{"compound": "Sc4ZrO", "space_group": "No. 2", "system": "He_i^{×} defect, calculated in a cell of 36 atoms", "method": "r2SCAN", "DOS near E_F (about ±0.4 eV) [states/eV per atom]": 1.017}
{"compound": "Hf4IrAu", "space_group": "No. 123", "system": "In_Au defect, with 11.1% indium", "method": "r2SCAN+SOC", "DOS near E_F (about ±0.4 eV) [states/eV per atom]": 0.530}
{"compound": "Ba2Ca2Au4BiSb3", "space_group": "Cm", "method": "r2SCAN", "heat of formation [eV per atom]": -0.97}
{"compound": "SnGeSe2", "space_group": "No. 14", "system": "two-dimensional structure, 1-layer", "method": "rVV10", "remark": "doubtful: it relaxed to a cell whose proportions differ from the given one's by over 8%", "conduction-band effective mass [m_e]": 0.18}
{"compound": "C4N2H12Br", "space_group": "No. 14", "method": "PBEsol", "Voigt–Reuss–Hill shear modulus [GPa]": 5.01, "aggregate Young's modulus Y (VRH) [GPa]": 12.82, "VRH Poisson's ratio": 0.279, "polycrystalline longitudinal elastic wave velocity v_l [km s⁻¹]": 3.179, "transverse sound velocity v_t of the polycrystalline aggregate [km s⁻¹]": 1.761, "Debye temperature from elastic constants [K]": 279.9}
{"compound": "TiAuZn2", "space_group": "F-43m", "system": "(110) surface, 6.6 Å film", "method": "PBEsol", "E_vac − E_F [eV]": 4.50}
{"compound": "Co3PtAl4", "space_group": "No. 123", "system": "Rh_Co defect (site 3 of 3), 1 in every 12 substituted", "method": "HSE06", "DOS near E_F (about ±0.4 eV) [states/eV per atom]": 0.243}
{"compound": "Sc5ZrSb6", "space_group": "No. 12", "method": "PBEsol", "wavenumber of the lowest-lying optical phonon at the Brillouin zone centre (negative if imaginary) [cm-1]": 61.83}